Calculated properties

Formula & Case & Method & Remark & IAO atomic charge of silicon in the electronic ground state [e] \\
\hline
SiO$_2$ on Si(001) under 1.5% biaxial tensile strain & Si atom (bonded to 2 O at 1.62 to 1.66 Å and 2 Si at 2.37 to 2.42 Å; 3.8 Å from the defect's centre; 2.1 Å into the Si from the interface) at a Si vacancy (charge -1; spin moment 1 μB; 2.1 Å into the Si from the interface) in a stack & HSE06 & one small model of the interface; atoms move off their sites & 1.07 \\